formula & space group & system & functional & result \\
\hline
MnCo$_3$Pd$_2$Ni$_2$ & P$\bar{4}$m2, no. 115 & - & MS-B86bl & density of states within about 0.2 eV of the Fermi energy 0.558 states/eV per atom; spin polarization around the Fermi energy -45.31 %; maximum site-projected spin moment 3.658 Bohr magnetons \\
TiAu$_6$Sn & C2/m, no. 12 & biaxially strained by +2.25% in the (001) plane, cell otherwise fixed & DFT-r2SCAN & density of states within about 0.2 eV of the Fermi energy 0.488 states/eV per atom; E$_{strained}$ − E$_{unstrained}$ 15.07 meV atom⁻¹; direction-averaged in-plane stress σ$_{ip}$ (positive for tension) 5.617 GPa \\